DFT results

## ScHf3B8 (P6/mmm), (20-21) surface
r²SCAN results
WF: 4.09 eV

## CLiSi (P6₃/mmc), (0001) slab
r²SCAN results
WF: 2.86 eV

## Al₄Fe₂Ga₂Ru₉Ta (C2/m), (1 0 0) slab
r²SCAN results
WF: 4.61 eV

## Al₂AuLi (Fm3̄m), (2 1 0) slab
r²SCAN results
WF: 3.62 eV

## WRu (P4/mmm), (112) surface
r²SCAN results
WF: 4.28 eV

## HMo₄N₂ (P3̄m1), (011̄3) slab
r²SCAN results
WF: 4.05 eV

## CsCuHfTe₃ (Cmcm), (0 1 0) slab
r²SCAN+rVV10 results
WF: 1.31 eV

## MgN₂Ru (Pna2₁), (1 2 0) slab
r²SCAN results
WF: 3.78 eV